DFT results

Within transition-state theory on rev-vdW-DF2//r2SCAN+rVV10, the etch step (*O)3SiF + HCOOH(g) → (*O)2SiF(OCHO) + *OH (HCOOH breaking the Si-O back bond) on α-cristobalite SiO2(101) surface with 4.9 single silanols/nm² (lateral cell size: 1.63 nm²) (remark: r2SCAN+rVV10 missed its lab check on barriers) is found to have a log₁₀[r(1 Torr, 25 °C)/s⁻¹] for reaction from the gas phase (r per free site) of -13.0, a log₁₀[r(1 Torr, 250 °C)/s⁻¹] for reaction from the gas phase (r per free site) of -6.9, a log₁₀[r(1 Torr, 600 °C)/s⁻¹] for reaction from the gas phase (r per free site) of -3.4, a log10 of the rate constant in s⁻¹ for reaction from the adsorbed state at 25 °C of -11.5, a log10 of the rate constant in s⁻¹ for reaction from the adsorbed state at 250 °C of -1.3 and a log10 of the rate constant in s⁻¹ for reaction from the adsorbed state at 600 °C of 4.2.
Within transition-state theory on HSE06-D3(BJ)//r2SCAN+rVV10, the etch step (*Si)2(*SiF)SiF + HF(g) → (*Si)2SiF2 + *SiHF (HF breaking the Si-Si dimer bond; doped with P; P in place of a subsurface Si, two bonds from the site) on Si(100)-(2×1):F with one F per dimer atom (lateral cell size: 1.18 nm²) (remark: r2SCAN+rVV10 missed its lab check on barriers; a state is metallic, and so sensitive to the k-mesh; for very heavy doping, and the dopant's effect is uncertain by about 0.1 eV; its electronic state is in doubt) is found to have a log₁₀[r(1 Torr, 25 °C)/s⁻¹] for reaction from the gas phase (r per free site) of -18.7, a log₁₀[r(1 Torr, 250 °C)/s⁻¹] for reaction from the gas phase (r per free site) of -9.3, a log₁₀[r(1 Torr, 600 °C)/s⁻¹] for reaction from the gas phase (r per free site) of -4.1, a log10 of the rate constant in s⁻¹ for reaction from the adsorbed state at 25 °C of -14.1, a log10 of the rate constant in s⁻¹ for reaction from the adsorbed state at 250 °C of -2.7 and a log10 of the rate constant in s⁻¹ for reaction from the adsorbed state at 600 °C of 3.3.